{"formula": "As_Si near the SiO₂/Si₃N₄ interface", "case": "1.1 Å into the amorphous SiO2 from interface 2, at a site bonded to 1 N + 3 O", "xc": "TASK", "remark": "one site in one model; the same calculation in HSE06 missed its lab check", "thermodynamic transition level ε(+1/0) relative to the valence band maximum of amorphous Si₃N₄ [eV]": 0.30, "thermodynamic transition level ε(0/-1) relative to the valence band maximum of amorphous Si₃N₄ [eV]": 0.62}